DFT results

Within r2SCAN+rVV10, the band of the Si-H stretch of SiH2 bonded to two Si (the higher in wavenumber of 2 such; one mode per cell) at the reacting site before the step H* + H* → H2(g) (with both atoms from the first of two neighbouring top atoms that aren't dimerised (SiH-H and GeH-H); each site atom also has an outer H) on H-terminated Si(001)-(2×1) (simulation cell of 2.4 nm²) (remark: not checked against measurements; this method's intensities are noisy on Si and Ge, and weak ones by twofold or more) is found to have an IR intensity per cell with the field normal to the surface of 10 km/mol.
The band of the scissor of NH2 bonded to Si (4 modes per cell) at the reacting site after the step N-H* + HfCl4 → N-HfCl3* + HCl on (101) surface of α-cristobalite SiO2 with 4.9 NH2 groups per nm² (simulation cell of 1.6 nm²) was studied in rev-vdW-DF2 (remark: not checked against measurements; one of several forms of this termination; the product may have lower forms), where its IR intensity per cell with the field normal to the surface equals 94 km/mol.